First-principles data

Within B3LYP-D4/C-PCM with no outer waters, [Sn(C2H4NO2)2(OH)2] dissolved in water (distorted octahedral, singlet, ligand bound by 2 amine N and 2 carboxyl O; ligand, in any protonation state: glycinate) is found to have a shortest Sn–O(carboxyl) bond length of 2.142 Å, a max r(Sn–O) for bound carboxyl O of 2.150 Å, a length of the bond between Sn and the amine N of the ligand of 2.223 Å and a Sn–OH bond length of 2.017 Å.